Computed values

[HSE06 on r2SCAN geometries] a-InGaZnO4 at a low density of 5.24 g/cm³, O atom (bonded to 4 In at 2.11 to 2.50 Å), defect-free, quenched sample 2 (remark: such values missed their lab check; a learned potential made the glass): quadrupole coupling C_Q of ¹⁷O = 3.36 MHz